Simulation summary

ClGdO₄S (space group #14)
functional: r2SCAN
field gradient Vzz (Gd): -10.8 ×10²¹ V/m²
field gradient's asymmetry (Gd): 0.36
quadrupole coupling size (Gd): 331 MHz
highest NQR line (Gd): 169 MHz
field gradient Vzz (S): 1.85 ×10²¹ V/m²
field gradient's asymmetry (S): 0.48

Al2AsP (space group P-4m2)
functional: r2SCAN
field gradient Vzz (Al): -0.17 ×10²¹ V/m²
field gradient's asymmetry (Al): 0.83
quadrupole coupling size (Al): 0.603 MHz
highest NQR line (Al): 0.164 MHz
field gradient Vzz (As): 1.40 ×10²¹ V/m²
field gradient's asymmetry (As): 0.00

Ni₅ScSi₂ (space group #71)
functional: r2SCAN
field gradient Vzz (Sc): -2.11 ×10²¹ V/m²
field gradient's asymmetry (Sc): 0.59
quadrupole coupling size (Sc): 11.2 MHz
highest NQR line (Sc): 2.31 MHz
field gradient Vzz (Si): 2.47 ×10²¹ V/m²
field gradient's asymmetry (Si): 0.16

BaThSb2 (space group R-3m)
functional: r2SCAN+rVV10
field gradient Vzz (Ba): -2.95 ×10²¹ V/m²
field gradient's asymmetry (Ba): 0.00
quadrupole coupling size (Ba): 16.9 MHz
highest NQR line (Ba): 8.43 MHz
field gradient Vzz (Th): 1.96 ×10²¹ V/m²
field gradient's asymmetry (Th): 0.00